First-principles data

r²SCAN run on intermetallic Mn2Ni2Ga (R-3m) finished: shear modulus μ = 62 GPa, Young's modulus = 162 GPa
r²SCAN run on titanium palladium antimonide (Ti6PdSb2) (P-62m) finished: shear modulus μ = 64 GPa, Young's modulus = 164 GPa